DFT results

| formula | space group | system | method | result |
|---|---|---|---|---|
| PtSeS | P3m1 | inner-shell 3d electrons of Se atoms, reference: 2H-NbSe2, in space group 194 | DFT (r2SCAN) | core-level binding energy referenced to the VBM 54.43 eV; binding energy shift ΔE_B 1.33 eV; initial-state contribution to the binding energy shift 1.32 eV; final-state contribution to the CLS 0.01 eV |
| double perovskite tricalcium tungstate | - | inner-shell 1s electrons of O atoms, reference: IrO2, in space group 136 | DFT (r2SCAN) | core-level binding energy referenced to the VBM 527.68 eV; binding energy shift ΔE_B -2.32 eV; initial-state contribution to the binding energy shift -3.84 eV; final-state contribution to the CLS 1.52 eV |
| Zn8TeSe7 | F-43m | inner-shell 3d5/2 electrons of Te atoms | hybrid DFT (HSE06) | core-level binding energy referenced to the VBM 568.67 eV |
| orthorhombic perovskite VCaO3 | - | inner-shell 1s electrons of O atoms | r2SCAN+U | core-level binding energy referenced to the VBM 528.79 eV |